HSE06 predicts that Ba2Mg6Si2Ge (space group Cm, #8) (remark: doubtful: it includes the strain energy of another functional's geometry) has a heat of formation of -0.30 eV/atom.

r2SCAN gives Ca2Al2SiGeO8F2 (space group C2, #5) a heat of formation of -3.20 eV/atom.

BEEF-vdW predicts that UAu2Sn (space group R-3m, #166) (remark: doubtful: it includes the strain energy of another functional's geometry) has a heat of formation of -0.26 eV/atom.

r2SCAN+D3(BJ) gives CsCdAlP2 (space group C2/m, #12) (remark: doubtful: it includes the strain energy of another functional's geometry) a heat of formation of -0.49 eV/atom.